Relaxed structures from a DFT study of interstitial O near the interface of Al2SiO5 on GaN(0001)

They can include metastable forms and reference structures, such as a clean host or a free molecule. Learned potentials proposed many of the starting structures, and made any amorphous part.

A periodic cell (Al30Ga75H4N75O77Si15), relaxed in r2SCAN:
276
Lattice="11.4785 0 0 -0.4415 11.47 0 0.5053 -0.5656 23.5528" pbc="T T T"
N 3.62 0.903 0.023
N 1.03 10.107 0.036
N 0.505 1.631 0.065
N 2.736 3.934 0.09
N 8.119 5.517 0.075
N 10.349 7.811 0.1
N 9.419 10.84 0.081
Ga 8.485 0.681 0.5
Ga 5.423 1.468 0.475
Ga 3.672 7.516 0.535
Ga 5.907 9.788 0.518
Ga 7.603 3.71 0.558
Ga 4.547 4.497 0.578
Ga 1.46 5.27 0.642
Ga 9.913 5.972 0.629
Ga 6.738 6.811 0.598
Ga 2.853 10.536 0.589
Ga 2.279 2.166 0.694
Ga 10.727 2.968 0.668
Ga 0.641 8.306 0.681
Ga 8.954 9.04 0.693
Ga -0.299 11.345 0.721
N 8.497 0.664 2.481
N 5.425 1.425 2.466
N 7.625 3.719 2.521
N 3.644 7.543 2.534
N 5.88 9.855 2.503
N 2.319 2.171 2.618
N 10.719 2.956 2.607
N 4.539 4.477 2.551
N 1.456 5.272 2.592
N 9.856 6.013 2.58
N 6.753 6.788 2.568
N 0.597 8.314 2.608
N 8.973 9.074 2.622
N 2.785 10.599 2.552
N -0.317 11.355 2.639
Ga 6.738 0.16 3.156
Ga 3.675 0.905 3.192
Ga 8.934 2.443 3.175
Ga 5.859 3.205 3.16
Ga 2.78 3.976 3.197
Ga 11.171 4.745 3.226
Ga 8.07 5.507 3.181
Ga 4.977 6.27 3.162
Ga 1.917 7.041 3.241
Ga 10.3 7.798 3.227
Ga 7.183 8.572 3.192
Ga 4.114 9.322 3.165
Ga 1.035 10.097 3.244
Ga 9.375 10.87 3.217
Ga 0.556 1.675 3.256
N 6.736 0.166 5.123
N 8.942 2.448 5.133
N 5.852 3.214 5.122
N 8.067 5.51 5.141
N 4.965 6.276 5.126
N 7.175 8.579 5.15
N 4.091 9.337 5.137
N 3.65 0.916 5.154
N 0.556 1.68 5.202
N 2.761 3.974 5.158
N 11.162 4.744 5.171
N 1.888 7.047 5.187
N 10.287 7.814 5.177
N 1.008 10.107 5.191
N 9.383 10.876 5.167
Ga 11.59 -0.105 5.831
Ga 8.497 0.674 5.788
Ga 5.41 1.439 5.775
Ga 2.329 2.194 5.812
Ga 10.703 2.962 5.792
Ga 7.615 3.723 5.764
Ga 4.529 4.497 5.768
Ga 1.45 5.257 5.8
Ga 9.834 6.025 5.78
Ga 6.726 6.785 5.76
Ga 3.663 7.554 5.793
Ga 0.572 8.327 5.831
Ga 8.943 9.085 5.788
Ga 5.848 9.852 5.782
Ga 2.775 10.604 5.816
N 8.5 0.68 7.742
N 5.388 1.451 7.726
N 10.702 2.97 7.745
N 7.609 3.724 7.721
N 4.51 4.505 7.724
N 1.442 5.268 7.749
N 9.837 6.034 7.727
N 6.712 6.786 7.711
N 3.651 7.554 7.743
N 8.942 9.089 7.741
N 5.835 9.859 7.74
N 11.575 -0.103 7.797
N 2.311 2.196 7.784
N 0.572 8.35 7.79
N 2.753 10.607 7.784
Ga 6.721 0.186 8.346
Ga 8.056 5.526 8.309
Ga 7.169 8.567 8.346
Ga 3.644 0.913 8.408
Ga 0.527 1.689 8.397
Ga 8.94 2.464 8.377
Ga 5.828 3.24 8.355
Ga 2.759 3.998 8.391
Ga 11.157 4.754 8.362
Ga 4.953 6.275 8.398
Ga 1.895 7.053 8.395
Ga 10.275 7.822 8.373
Ga 4.075 9.32 8.418
Ga 9.354 10.863 8.419
Ga 0.996 10.131 8.477
N 8.067 5.544 10.24
N 6.702 0.218 10.279
N 8.942 2.485 10.345
N 5.811 3.262 10.303
N 11.163 4.758 10.318
N 1.889 7.059 10.332
N 10.289 7.821 10.319
N 7.157 8.556 10.277
N 3.629 0.912 10.38
N 0.496 1.692 10.367
N 2.737 4.005 10.361
N 4.939 6.261 10.363
N 4.065 9.298 10.373
N 9.306 10.868 10.392
N 0.976 10.171 10.501
Ga 5.391 1.467 10.927
Ga 2.281 2.205 10.885
Ga 7.592 3.791 10.852
Ga 9.822 6.043 10.856
Ga 6.718 6.783 10.894
Ga 5.847 9.862 10.863
Ga 8.433 0.707 10.969
Ga 10.692 3.008 10.98
Ga 4.498 4.506 11.034
Ga 1.431 5.302 10.965
Ga 0.568 8.324 10.954
Ga 8.897 9.038 11.019
Ga 11.475 -0.064 11.056
Ga 3.637 7.527 11.108
Ga 2.816 10.59 11.121
H 9.02 8.844 12.53
O 6.16 10.134 12.582
O 2.214 2.104 12.748
O 7.551 3.837 12.702
O 9.777 5.695 12.708
O 6.854 6.46 12.694
O 8.308 1.058 12.848
O 5.429 1.819 12.786
O 0.884 8.185 12.777
O 11.049 0.381 12.917
O 11.087 3.176 12.893
O 4.153 4.178 12.903
O 1.181 5.472 12.87
O 3.552 7.12 12.893
O 3.335 10.447 12.89
Al 7.079 2.259 13.408
Al 0.593 1.786 13.513
Al 11.13 4.856 13.486
Al 8.173 5.441 13.507
Al 3.848 2.258 13.602
Al 2.146 6.686 13.795
Al 9.473 0.195 13.925
Si 6.41 10.065 14.13
Si 0.519 8.848 14.207
O 8.104 10.115 14.244
Al 6.351 7.075 14.312
Si 4.273 4.785 14.432
O 1.296 10.249 14.399
Si 2.848 10.817 14.37
O 3.429 0.915 14.642
O 10.473 8.902 14.589
O 8.122 7.054 14.665
O 5.564 5.61 14.828
O 5.925 8.662 14.759
O 8.763 4.483 14.867
O 6.274 -0.2 14.994
Al 8.822 8.632 15.004
O 7.066 2.46 15.072
O 4.07 3.281 15.129
O 2.955 5.55 15.086
O 1.172 7.585 15.101
O 0.755 1.726 15.188
O 11.186 5.3 15.271
O 9.683 0.809 15.493
O 3.484 10.294 15.846
Si 9.763 4.778 16.021
Al 0.137 6.777 16.441
Al 1.05 0.792 16.548
Al 5.497 -0.251 16.56
Si 6.626 2.515 16.566
O 8.679 9.07 16.676
O 5.257 1.594 16.823
Al 3.555 2.447 16.75
O 10.142 3.379 16.816
O 1.819 3.534 16.88
O 0.73 10.552 16.875
Al 9.488 1.541 17.003
Al 2.818 5.088 16.958
O 9.651 6.081 16.997
O 6.547 3.972 17.204
O 2.663 0.978 17.291
O 1.482 6.193 17.424
Al 2.634 10.634 17.429
O 7.753 1.722 17.498
O 11.145 8.118 17.45
O 6.461 10.479 17.507
Al 0.301 3.249 17.641
O 3.896 6.591 17.636
O 6.725 6.798 17.687
Si 8.014 10.032 17.713
O 3.976 3.89 17.794
O 11.37 1.43 17.862
Si 0.346 9.422 17.996
O 9.36 -0.108 18.15
O 1.985 9.072 18.242
O 4.197 10.818 18.21
Al 8.373 6.525 18.262
Si 5.322 6.894 18.469
Al 2.447 7.347 18.453
Al 5.536 4.075 18.616
O 7.55 9.076 18.991
O 11.368 4.098 19.099
O 4.915 8.312 19.146
Al 5.509 10.033 19.125
Al 10.746 0.253 19.224
O 11.125 10.216 19.182
O 9.275 2.44 19.339
O 8.799 5.13 19.274
Al 7.585 1.736 19.37
O 8.4 7.986 19.447
O 5.395 5.605 19.522
O 6.233 2.815 19.625
Si 9.834 3.984 19.63
O 7.198 0.076 19.958
O 2.106 6.927 20.039
O 10.714 0.891 20.923
O 5.423 9.983 21.011
O 1.74 -0.421 21.277
O 7.745 2.039 21.302
O 1.47 2.524 21.314
O 10.205 3.736 21.254
O 2.397 4.679 21.305
O 6.349 7.497 21.328
O 2.962 9.043 21.349
O 4.66 2.56 21.41
O 9.463 7.076 21.406
O 0.258 8.594 21.448
O 8.144 9.822 21.408
Si 6.831 10.738 21.446
Si 6.283 2.931 21.505
O 6.689 4.485 21.487
Al 5.67 5.881 21.51
O 0.417 5.984 21.515
Si 2.425 6.313 21.493
O 4.059 6.678 21.504
Al 8.013 8.053 21.498
Al 4.636 8.435 21.537
Al 9.49 2.099 21.603
Al 0.532 4.175 21.602
Al 0.865 0.952 21.765
Al 3.108 3.16 21.797
Si 1.544 9.555 21.812
Si 10.95 7.245 21.907
H 4.074 0.337 22.555
H 8.602 4.984 22.607
H 9.909 10.202 22.614
N 7.214 -0.364 23.224
N 6.358 2.671 23.406
N 2.358 6.49 23.387
N 9.502 1.899 23.466
N 11.731 4.13 23.526
N 5.505 5.698 23.53
N 7.786 7.995 23.523
N 4.663 8.725 23.489

A periodic cell (Al30Ga75H4N75O77Si15), relaxed in r2SCAN:
276
Lattice="11.4785 0 0 -0.4415 11.47 0 0.5053 -0.5656 23.5528" pbc="T T T"
N 3.62 0.923 0.004
N 0.518 1.644 0.038
N 1.017 10.116 0.018
N 2.738 3.955 0.079
N 8.132 5.516 0.082
N 10.347 7.808 0.089
N 9.411 10.848 0.076
N 7.243 8.563 0.246
Ga 8.481 0.677 0.523
Ga 5.414 1.5 0.478
Ga 3.705 7.546 0.53
Ga 5.86 9.865 0.501
Ga 10.742 2.98 0.648
Ga 7.614 3.705 0.558
Ga 4.549 4.506 0.552
Ga 1.456 5.284 0.612
Ga 9.923 5.978 0.615
Ga 6.743 6.753 0.635
Ga 0.636 8.32 0.647
Ga 2.841 10.55 0.559
Ga 2.279 2.185 0.674
Ga 9.004 9.06 0.685
Ga -0.303 11.365 0.698
N 8.497 0.666 2.496
N 5.422 1.438 2.465
N 7.627 3.722 2.523
N 4.541 4.487 2.534
N 3.648 7.55 2.521
N 5.876 9.867 2.503
N 2.785 10.607 2.53
N 2.321 2.181 2.602
N 10.726 2.964 2.593
N 1.457 5.285 2.568
N 9.859 6.017 2.574
N 6.755 6.784 2.597
N 0.598 8.318 2.58
N 8.983 9.083 2.627
N -0.316 11.365 2.62
Ga 6.737 0.178 3.161
Ga 3.671 0.913 3.183
Ga 0.56 1.684 3.245
Ga 8.943 2.45 3.172
Ga 5.858 3.218 3.16
Ga 2.78 3.986 3.182
Ga 11.178 4.75 3.217
Ga 8.086 5.5 3.19
Ga 4.967 6.271 3.168
Ga 1.914 7.048 3.227
Ga 10.308 7.797 3.222
Ga 7.19 8.582 3.189
Ga 4.104 9.33 3.161
Ga 1.032 10.103 3.224
Ga 9.382 10.88 3.22
N 6.734 0.169 5.122
N 3.648 0.919 5.144
N 8.944 2.451 5.129
N 5.85 3.219 5.121
N 2.762 3.979 5.144
N 8.069 5.511 5.143
N 4.963 6.279 5.125
N 7.175 8.582 5.145
N 4.09 9.339 5.128
N 0.557 1.683 5.191
N 11.164 4.747 5.163
N 1.888 7.051 5.173
N 10.289 7.815 5.17
N 1.007 10.108 5.173
N 9.385 10.88 5.165
Ga 11.594 -0.102 5.826
Ga 8.497 0.677 5.788
Ga 5.406 1.442 5.776
Ga 2.329 2.199 5.805
Ga 10.705 2.965 5.79
Ga 7.615 3.722 5.767
Ga 4.526 4.499 5.771
Ga 1.451 5.261 5.796
Ga 9.838 6.026 5.781
Ga 6.726 6.788 5.76
Ga 3.66 7.557 5.792
Ga 0.573 8.331 5.827
Ga 8.945 9.087 5.785
Ga 5.847 9.854 5.782
Ga 2.771 10.608 5.811
N 8.495 0.679 7.738
N 5.386 1.45 7.725
N 10.7 2.968 7.742
N 7.608 3.722 7.72
N 4.509 4.506 7.723
N 1.441 5.269 7.744
N 9.835 6.032 7.724
N 6.709 6.782 7.708
N 3.649 7.552 7.739
N 8.941 9.088 7.732
N 5.834 9.857 7.737
N 11.576 -0.104 7.787
N 2.31 2.197 7.775
N 0.568 8.349 7.782
N 2.75 10.605 7.775
Ga 8.054 5.524 8.314
Ga 7.171 8.563 8.345
Ga 6.719 0.183 8.351
Ga 3.64 0.912 8.406
Ga 0.527 1.686 8.396
Ga 8.938 2.462 8.38
Ga 5.827 3.24 8.358
Ga 2.757 3.997 8.392
Ga 11.156 4.753 8.364
Ga 4.952 6.275 8.406
Ga 1.89 7.053 8.397
Ga 10.27 7.82 8.375
Ga 4.072 9.319 8.417
Ga 9.354 10.863 8.414
Ga 0.993 10.129 8.477
N 8.065 5.536 10.242
N 6.696 0.209 10.286
N 8.938 2.478 10.345
N 5.808 3.259 10.303
N 11.162 4.753 10.316
N 1.88 7.06 10.331
N 10.277 7.816 10.315
N 7.161 8.547 10.269
N 3.623 0.906 10.375
N 0.495 1.684 10.36
N 2.737 4 10.359
N 4.937 6.259 10.372
N 4.06 9.293 10.366
N 9.304 10.867 10.377
N 0.971 10.165 10.494
Ga 5.384 1.463 10.923
Ga 2.276 2.2 10.889
Ga 7.59 3.785 10.862
Ga 9.819 6.037 10.863
Ga 6.721 6.78 10.906
Ga 5.843 9.849 10.86
Ga 8.433 0.697 10.972
Ga 10.692 2.998 10.977
Ga 4.496 4.501 11.044
Ga 1.433 5.3 10.963
Ga 0.552 8.321 10.961
Ga 8.892 9.042 11.025
Ga 11.469 -0.072 11.059
Ga 3.627 7.526 11.116
Ga 2.81 10.582 11.12
H 9.047 8.914 12.541
O 6.224 10.011 12.574
O 2.208 2.089 12.748
O 7.552 3.818 12.709
O 9.784 5.678 12.712
O 6.88 6.458 12.705
O 5.419 1.808 12.778
O 0.793 8.169 12.78
O 11.04 0.356 12.917
O 8.299 1.017 12.852
O 11.091 3.15 12.881
O 4.149 4.172 12.908
O 1.198 5.45 12.862
O 3.524 7.129 12.897
O 3.333 10.412 12.882
Al 7.075 2.231 13.405
Al 0.586 1.759 13.519
Al 11.146 4.83 13.47
Al 8.186 5.425 13.53
Al 3.84 2.227 13.612
Al 2.147 6.651 13.821
Al 9.459 0.148 13.943
Si 6.389 10.027 14.139
Si 0.474 8.815 14.227
Al 6.36 7.063 14.325
O 8.076 10.085 14.325
Si 4.285 4.759 14.443
O 1.284 10.207 14.39
Si 2.837 10.775 14.366
O 3.411 0.876 14.629
O 8.12 7.033 14.709
O 10.44 8.9 14.66
O 5.579 5.586 14.822
O 5.898 8.635 14.792
O 6.178 -0.207 14.898
O 8.795 4.446 14.866
O 7.051 2.445 15.063
O 4.071 3.255 15.133
O 2.979 5.539 15.109
O 1.143 7.537 15.094
Al 8.797 8.614 15.13
O 0.765 1.695 15.194
O 11.249 5.211 15.248
O 9.689 0.786 15.493
O 3.464 10.256 15.843
Si 9.835 4.69 15.996
Al 5.471 -0.258 16.512
Al 1.065 0.728 16.533
Al 0.132 6.722 16.47
Si 6.612 2.514 16.555
O 5.247 1.586 16.821
Al 3.548 2.435 16.775
O 10.182 3.303 16.805
O 8.604 8.991 16.811
O 1.854 3.51 16.872
O 0.763 10.498 16.879
Al 9.481 1.469 17.026
Al 2.838 5.075 16.983
O 9.764 5.994 16.978
O 6.507 3.978 17.173
O 2.671 0.948 17.291
O 11.169 8.1 17.424
O 6.446 10.542 17.379
Al 2.639 10.591 17.446
O 7.749 1.752 17.489
O 1.507 6.174 17.455
Al 0.339 3.161 17.615
O 3.928 6.591 17.71
O 11.395 1.355 17.842
O 3.979 3.882 17.834
O 6.802 6.797 17.837
Si 7.911 9.987 17.815
Si 0.337 9.395 18.014
O 9.314 -0.147 18.173
O 4.205 10.771 18.202
Al 8.499 6.362 18.275
O 1.977 9.044 18.305
Si 5.359 6.899 18.548
Al 2.443 7.325 18.512
Al 5.554 4.088 18.62
O 11.415 3.973 19.101
O 8.764 4.83 19.145
Al 5.58 10.059 19.105
Al 10.705 0.25 19.231
O 7.312 9.279 19.16
O 11.107 10.214 19.179
Al 7.606 1.74 19.343
O 9.367 2.237 19.29
O 4.89 8.291 19.278
O 9.049 7.554 19.414
O 6.306 2.874 19.641
Si 9.875 3.806 19.591
O 5.432 5.59 19.581
O 7.073 0.169 19.963
O 2.063 6.891 20.11
Al 8.027 8.356 20.618
O 10.755 0.832 20.964
O 5.392 10.055 21.047
O 10.19 3.602 21.224
O 1.798 -0.434 21.265
O 7.783 2.045 21.306
O 1.499 2.551 21.287
O 11.39 5.921 21.341
O 6.502 7.592 21.308
O 4.686 2.791 21.379
O 2.299 4.772 21.374
O 0.222 8.583 21.439
O 2.934 8.934 21.378
O 8.152 9.982 21.411
Si 6.792 10.831 21.444
Si 6.343 3.001 21.475
Al 0.456 4.237 21.55
O 6.847 4.532 21.516
Al 5.843 5.938 21.495
Si 2.599 6.382 21.524
O 4.197 6.685 21.491
Al 4.682 8.473 21.453
Al 9.514 2.005 21.644
Al 0.923 0.96 21.727
O 9.186 7.495 21.728
Al 3.089 3.245 21.778
Si 1.524 9.527 21.792
Si 10.794 7.292 21.875
H 4.076 0.349 22.535
H 8.573 4.977 22.614
H 9.864 10.212 22.609
N 7.2 -0.334 23.25
N 6.368 2.691 23.39
N 2.374 6.523 23.351
N 9.507 1.884 23.501
N 11.729 4.151 23.499
N 5.531 5.715 23.518
N 4.661 8.742 23.457

A periodic cell (Al30Ga75H4N75O77Si15), relaxed in r2SCAN:
276
Lattice="11.4785 0 0 -0.4415 11.47 0 0.5053 -0.5656 23.5528" pbc="T T T"
N 3.587 0.902 0.002
N 0.498 1.637 0.026
N 2.726 3.945 0.072
N 8.071 5.504 0.098
N 10.132 7.809 0.115
N 9.364 10.845 0.116
N 7.144 8.586 0.257
Ga 5.389 1.472 0.488
Ga 3.681 7.53 0.542
Ga 0.528 8.31 0.502
Ga 2.771 10.532 0.544
Ga 8.451 0.679 0.571
Ga 10.734 2.991 0.645
Ga 7.579 3.704 0.589
Ga 4.544 4.498 0.561
Ga 1.435 5.281 0.589
Ga 9.855 5.942 0.607
Ga 5.831 9.821 0.585
Ga 2.259 2.178 0.678
Ga 6.719 6.827 0.669
Ga -0.349 11.35 0.677
Ga 8.814 9.104 0.78
N 8.458 0.669 2.53
N 5.384 1.436 2.472
N 7.595 3.714 2.544
N 4.511 4.481 2.538
N 1.426 5.28 2.545
N 3.609 7.548 2.521
N 0.525 8.303 2.473
N 2.718 10.598 2.511
N 2.291 2.179 2.6
N 10.704 2.967 2.587
N 9.823 6.004 2.568
N 6.713 6.764 2.638
N 5.796 9.898 2.575
N -0.353 11.365 2.603
N 8.936 9.098 2.706
Ga 6.693 0.181 3.201
Ga 3.632 0.901 3.18
Ga 0.533 1.677 3.241
Ga 8.918 2.453 3.185
Ga 5.824 3.212 3.174
Ga 2.751 3.986 3.179
Ga 11.149 4.753 3.217
Ga 8.042 5.501 3.207
Ga 4.936 6.266 3.183
Ga 1.859 7.057 3.187
Ga 10.257 7.796 3.215
Ga 7.123 8.583 3.184
Ga 4.049 9.337 3.179
Ga 0.972 10.08 3.194
Ga 9.351 10.885 3.248
N 3.623 0.917 5.146
N 8.927 2.456 5.142
N 5.826 3.22 5.135
N 2.738 3.982 5.143
N 4.929 6.279 5.141
N 1.853 7.058 5.146
N 4.05 9.342 5.145
N 6.711 0.181 5.158
N 0.535 1.682 5.19
N 11.144 4.747 5.163
N 8.05 5.51 5.163
N 10.268 7.811 5.169
N 7.14 8.585 5.161
N 0.974 10.1 5.154
N 9.364 10.89 5.191
Ga 11.574 -0.103 5.831
Ga 8.477 0.685 5.808
Ga 5.38 1.445 5.79
Ga 2.306 2.201 5.803
Ga 10.688 2.966 5.796
Ga 7.596 3.724 5.778
Ga 4.502 4.501 5.777
Ga 1.43 5.268 5.789
Ga 9.818 6.027 5.786
Ga 6.7 6.791 5.762
Ga 3.625 7.558 5.791
Ga 0.544 8.329 5.825
Ga 8.916 9.086 5.778
Ga 5.817 9.856 5.788
Ga 2.735 10.607 5.811
N 5.373 1.456 7.742
N 7.599 3.724 7.733
N 4.498 4.508 7.733
N 1.431 5.276 7.743
N 9.829 6.036 7.733
N 6.699 6.785 7.716
N 3.633 7.558 7.744
N 8.932 9.091 7.736
N 5.819 9.862 7.749
N 11.569 -0.099 7.798
N 8.486 0.686 7.76
N 2.298 2.203 7.778
N 10.693 2.973 7.751
N 0.558 8.354 7.785
N 2.734 10.612 7.781
Ga 8.047 5.528 8.317
Ga 7.161 8.569 8.345
Ga 6.708 0.187 8.36
Ga 3.628 0.918 8.411
Ga 0.519 1.692 8.403
Ga 8.932 2.468 8.393
Ga 5.819 3.245 8.366
Ga 2.746 4.003 8.391
Ga 11.15 4.758 8.368
Ga 4.942 6.282 8.402
Ga 1.879 7.059 8.4
Ga 10.261 7.826 8.379
Ga 4.061 9.326 8.419
Ga 9.346 10.864 8.419
Ga 0.984 10.133 8.484
N 8.072 5.542 10.248
N 6.698 0.215 10.3
N 5.816 3.267 10.314
N 11.167 4.76 10.327
N 1.884 7.067 10.339
N 10.284 7.824 10.325
N 7.164 8.557 10.274
N 3.626 0.918 10.383
N 0.498 1.694 10.375
N 8.943 2.486 10.362
N 2.738 4.009 10.364
N 4.943 6.268 10.371
N 4.064 9.305 10.376
N 9.309 10.873 10.39
N 0.976 10.173 10.509
Ga 5.39 1.473 10.931
Ga 2.281 2.21 10.896
Ga 7.597 3.796 10.874
Ga 9.825 6.045 10.87
Ga 6.728 6.788 10.901
Ga 5.848 9.856 10.873
Ga 8.438 0.702 10.979
Ga 10.697 3.009 10.993
Ga 4.501 4.511 11.033
Ga 1.437 5.309 10.969
Ga 0.559 8.329 10.971
Ga 8.895 9.047 11.033
Ga 11.474 -0.063 11.066
Ga 3.637 7.535 11.109
Ga 2.818 10.597 11.126
H 9.065 8.909 12.548
O 6.267 10.012 12.586
O 7.585 3.832 12.728
O 9.809 5.693 12.726
O 6.913 6.476 12.701
O 5.444 1.818 12.79
O 2.231 2.103 12.762
O 0.841 8.185 12.793
O 11.06 0.373 12.932
O 8.317 1.026 12.865
O 11.113 3.172 12.907
O 4.179 4.186 12.904
O 1.224 5.47 12.878
O 3.565 7.152 12.898
O 3.386 10.479 12.887
Al 7.099 2.243 13.417
Al 0.608 1.775 13.53
Al 11.172 4.856 13.49
Al 8.211 5.438 13.543
Al 3.869 2.256 13.611
Al 2.193 6.668 13.821
Al 9.485 0.171 13.953
Si 6.441 10.035 14.149
Si 0.537 8.842 14.236
Al 6.395 7.088 14.309
O 8.129 10.09 14.34
Si 4.336 4.779 14.433
O 1.339 10.241 14.385
Si 2.89 10.817 14.374
O 3.445 0.919 14.663
O 8.153 7.055 14.708
O 10.509 8.909 14.691
O 5.633 5.603 14.817
O 5.936 8.651 14.81
O 6.261 -0.193 14.926
O 8.826 4.506 14.913
O 7.087 2.482 15.073
O 4.131 3.28 15.133
O 3.032 5.555 15.098
O 1.219 7.577 15.116
Al 8.858 8.616 15.121
O 0.787 1.688 15.208
O 11.282 5.266 15.278
O 9.705 0.805 15.506
O 3.528 10.283 15.844
Si 9.873 4.737 16.039
Al 5.549 -0.267 16.533
Al 1.091 0.68 16.517
Al 0.26 6.739 16.494
Si 6.632 2.516 16.562
Al 3.574 2.408 16.739
O 5.275 1.573 16.809
O 10.219 3.322 16.801
O 1.901 3.522 16.809
O 8.718 8.961 16.82
O 0.819 10.452 16.853
Al 9.499 1.488 17.042
Al 2.927 5.058 16.97
O 9.855 6.01 17.075
O 6.528 3.968 17.211
O 2.69 0.933 17.296
O 6.508 10.452 17.408
O 7.748 1.71 17.485
Al 0.399 3.123 17.547
O 1.659 6.214 17.451
O 11.25 8.048 17.545
Al 2.715 10.607 17.452
O 4.113 6.548 17.657
O 11.434 1.333 17.813
O 3.993 3.825 17.848
Si 8.008 9.963 17.806
Si 0.427 9.391 18.028
O 7.044 6.793 18.078
O 9.355 -0.154 18.163
O 4.285 10.776 18.215
O 2.075 9.059 18.303
Al 8.724 6.38 18.453
Al 2.664 7.358 18.482
Al 5.555 4.025 18.649
Si 5.503 6.849 18.589
O 11.497 3.869 19.074
Al 5.659 10.009 19.102
O 11.144 10.229 19.143
Al 10.741 0.267 19.217
O 9.4 2.204 19.208
O 8.9 4.837 19.245
O 4.965 8.272 19.194
O 7.504 9.196 19.157
Al 7.635 1.689 19.35
O 6.322 2.804 19.648
Si 9.965 3.727 19.583
O 5.439 5.53 19.596
O 9.457 7.445 19.945
O 7.153 0.092 19.978
O 2.217 6.885 20.058
Al 8.004 8.381 20.663
O 10.744 0.817 20.963
O 11.474 5.832 20.99
Si 10.795 7.255 20.987
O 5.508 9.949 21.039
O 0.342 8.515 21.113
O 1.773 -0.418 21.187
O 10.249 3.523 21.209
O 6.648 7.444 21.205
O 7.819 2.007 21.293
O 1.52 2.537 21.276
O 2.376 4.741 21.331
O 2.98 9.029 21.301
O 4.699 2.704 21.375
Si 6.352 2.942 21.492
Al 0.511 4.191 21.484
O 6.85 4.47 21.516
Al 5.879 5.897 21.527
Si 2.668 6.343 21.488
O 4.255 6.72 21.5
Al 4.65 8.497 21.545
O 8.222 9.932 21.462
Si 6.851 10.794 21.494
Al 0.916 0.958 21.721
Al 9.526 1.976 21.706
Si 1.527 9.535 21.67
Al 3.119 3.204 21.778
O 9.918 7.364 22.367
H 4.05 0.347 22.533
H 8.491 4.951 22.633
H 9.782 10.174 22.656
N 7.193 -0.341 23.257
N 2.337 6.52 23.284
N 6.354 2.658 23.392
N 11.712 4.173 23.442
N 9.489 1.886 23.542
N 5.511 5.7 23.52
N 4.616 8.74 23.477
N 1.446 9.532 23.452
